Computed values

skutterudite Ru4LaP12, [001] axis strained by +1%, remaining dimensions unchanged by rev-vdW-DF2 -> mean density of states in a window of roughly ±0.4 eV centred on EF 0.215 states/eV per atom
Sn [Pm-3m], started as Pm-3m by GGA-PBE (remark: doubtful) -> mean density of states in a window of roughly ±0.4 eV centred on EF 0.602 states/eV per atom
TaNbN2 [C2], -0.5% biaxial strain in the (010) plane by GGA-PBE -> mean density of states in a window of roughly ±0.4 eV centred on EF 0.128 states/eV per atom, E_strained − E_unstrained 1.118 meV per atom, direction-averaged in-plane stress σip (positive for tension) -3.062 GPa
WTeReSe9 [P3m1] by GGA-PBE -> mean density of states in a window of roughly ±0.4 eV centred on EF 0.475 states/eV per atom